DFT results

a-SiO₂ with a surface OH coverage of 4.1 per nm², reaction O-H* + HfCl4 → O-HfCl3* + HCl at a full inhibitor layer of tris(dimethylamino)(methyl)silane (bound by SiMe(NMe2)3 + H* → SiC5H15N2* + C2H7N; 1.4 per nm²), less one molecule per cell,, in-plane cell area 1.45 nm², pressure of the gas 10 Pa | transition-state theory on HSE06-D3(BJ)//r2SCAN+rVV10 (remark: not checked against measurements; one patch of a glass that a learned potential made; the slab has a lower form; with estimated vibrations) | Arrhenius activation energy E_a with the adsorbed state as initial state, T = 250 °C: 0.64 eV | log k (base 10, k in s⁻¹) for the surface reaction from the adsorbed state at 250 °C: 7.0 | common logarithm of the rate coefficient for the reverse process (per second) at 250 °C: 9.7 | Arrhenius activation energy for product desorption into the gas phase at 250 °C: 0.37 eV | log10(k_des/s⁻¹) of the gaseous product at 250 °C: 12.1 | log10 of the fraction of impinging molecules that react at 250 °C: 0.0
clean ruthenium (0001) surface, reaction AlMe2(OiPr) → AlMe(OiPr)* + Me* (AlMe2(OiPr) = isopropoxodimethylaluminium) at a full inhibitor layer of butanethiol (bound by BuSH → C4H9S* + ½ H2; 5.7 per nm²), less one molecule per cell,, in-plane cell area 1.57 nm², pressure of the gas 10 Pa | transition-state theory on rev-vdW-DF2//r2SCAN+rVV10 (remark: not checked against measurements; from a constrained structure, not a true saddle; the top may be a constrained point on the way into the layer; with estimated vibrations) | Arrhenius activation energy E_a with the adsorbed state as initial state, T = 250 °C: 0.36 eV | log k (base 10, k in s⁻¹) for the surface reaction from the adsorbed state at 250 °C: 8.6 | common logarithm of the rate coefficient for the reverse process (per second) at 250 °C: 4.1 | log10 of the gross forward rate per site in s⁻¹ at 250 °C, not corrected for the reverse reaction: -1.0
a-Si₃N₄ with an areal density of 4.3 per nm² for NH₂ and 4.3 per nm² for NH, reaction N-H* + Hf(OtBu)4 → N-Hf(OtBu)3* + tBuOH (Hf(OtBu)4 = tetrakis(tert-butoxo)hafnium) at a full inhibitor layer of acetic acid (bound by AcOH + NH2* → C2H3O2* + NH3; 4.3 per nm²), less one molecule per cell,, in-plane cell area 1.16 nm², pressure of the gas 10 Pa | transition-state theory on rev-vdW-DF2//r2SCAN+rVV10 (remark: not checked against measurements; crowded by its periodic images; its edge-sharing tetrahedra may be unusually reactive; one patch of a glass that a learned potential made; the slab has a lower form; with estimated vibrations) | Arrhenius activation energy E_a with the adsorbed state as initial state, T = 250 °C: 2.34 eV | log k (base 10, k in s⁻¹) for the surface reaction from the adsorbed state at 250 °C: -9.4
a-Al₂O₃ with a surface OH coverage of 7.2 per nm², reaction C2H3O2* + H2 → AcOH + H* at a full inhibitor layer of acetic acid (bound by AcOH + OH* → C2H3O2* + H2O; 5.4 per nm²), in-plane cell area 1.11 nm², pressure of the gas 10 Pa | transition-state theory on r2SCAN+rVV10 (remark: this method missed its lab check on layers' densities and losses; one patch of a glass that a learned potential made; the reference surface relaxed to a lower form; the slab has a lower form) | Arrhenius activation energy E_a with the adsorbed state as initial state, T = 250 °C: 1.33 eV | log10(A / s⁻¹) for the reaction from the adsorbed state at 250 °C: 10.3 | log k (base 10, k in s⁻¹) for the surface reaction from the adsorbed state at 250 °C: -2.6 | Arrhenius activation energy for product desorption into the gas phase at 250 °C: 0.63 eV | lg(A/s⁻¹), desorption of the gaseous product, T = 250 °C: 18.1 | log10(k_des/s⁻¹) of the gaseous product at 250 °C: 12.1
clean tungsten (110) surface, reaction Mo(NtBu)2(NMe2)2 → Mo(NtBu)2(NMe2)* + NMe2* (Mo(NtBu)2(NMe2)2 = bis(tert-butylimido)bis(dimethylamido)molybdenum) at a full inhibitor layer of 3-hexyne (bound by hexyne → C6H9* + ½ H2; 3.4 per nm²), less one molecule per cell,, in-plane cell area 1.48 nm², pressure of the gas 10 Pa | transition-state theory on rev-vdW-DF2//r2SCAN+rVV10 (remark: not checked against measurements; a higher saddle may lie on the way; the inhibitors move aside, over an unknown barrier; with estimated vibrations) | Arrhenius activation energy E_a with the adsorbed state as initial state, T = 250 °C: 3.84 eV | log k (base 10, k in s⁻¹) for the surface reaction from the adsorbed state at 250 °C: -27.7 | log10 of the fraction of impinging molecules that react at 250 °C: -41.0